crystal; system; method; remark; IR intensity per cell summed over both in-plane directions [km/mol]
amorphous SiO2 slab bearing 4.1 OH per square nanometer of surface; "band of the bend of OH bonded to Si (mixed with the Si-O stretch of OH bonded to Si; the higher in wavenumber of 2 such; one mode per cell) at the reacting site before the step O-H* + O-HfBr3* → (O)2HfBr2* + HBr (earlier: HfBr4 binds at O-H and loses Br as HBr), slab model with a cell area of 1.5 nm²"; PBEsol; "not checked against measurements; one small patch, and a learned potential made the glass; rough, from few k-points"; 190